Calculated properties

transition structure for formation of NbH4F and SiH3F via gas-phase ligand exchange of NbH3F2 with SiH4, singlet PES by ωB97X-D3(BJ) → Nb-F distance (breaking bond) 2.14 Å, Nb-F Mayer bond order (breaking bond) 0.35, Si-H distance (breaking bond) 1.62 Å, Si-H Mayer bond order (breaking bond) 0.57, Nb-H distance (forming bond) 1.92 Å, Nb-H Mayer bond order (forming bond) 0.39
the reactant complex of the gas-phase ligand exchange NbH2F3 + BH3 → NbH3F2 + BH2F, singlet by ωB97X-D3(BJ) → Nb-F distance (bond that the reaction breaks) 1.85 Å, Nb-F Mayer bond order (bond that the reaction breaks) 0.95, B-H distance (bond that the reaction breaks) 1.26 Å, B-H Mayer bond order (bond that the reaction breaks) 0.67, Nb-H distance (bond that the reaction forms) 2.02 Å, Nb-H Mayer bond order (bond that the reaction forms) 0.27